SCAN+rVV10 run on Sr2RhAuN (space group P4/mmm) finished: density of states within about 0.2 eV of the Fermi energy = 0.404 states/eV per atom